Calculated properties

PNO (I212121), -2% biaxial strain in the (010) plane by r²SCAN -> E_strained − E_unstrained 7.402 meV per atom, ⟨σ∥⟩ (tension positive) -4.306 GPa
ordered Mg0.5Zn0.5S0.75Se0.25 (Pm, No. 6), +1.6% [010] uniaxial strain by PBEsol+D3(BJ) -> E_strained − E_unstrained 1.036 meV per atom, applied uniaxial stress (σ > 0 for tension) 0.993 GPa
ScZrTaO6 (P42nm, No. 102), biaxially strained by +1.2% in the (001) plane by PBEsol -> E_strained − E_unstrained 3.735 meV per atom, ⟨σ∥⟩ (tension positive) 4.069 GPa
Cu2ZnGeTe4 (I-4), +1% biaxial strain in the (110) plane by BEEF-vdW -> E_strained − E_unstrained 1.394 meV per atom, ⟨σ∥⟩ (tension positive) 0.807 GPa